First-principles data

interstitial molecular O2 in amorphous InGaZnO4, at a site beside a void where it rests at charge 0 as a triplet O2 molecule, with O bonded to Zn at 2.47 Å, and O bonded to In at 2.52 Å, In at 2.59 Å by DFT-HSE06 (remark: a learned potential made the glass; not checked against measurements, and a related check on crystals missed; one site in one model) -> transition level below conduction band (0/-2) 0.79 eV, transition level below conduction band (0/-1) 0.93 eV, transition level below conduction band (-1/-2) 0.64 eV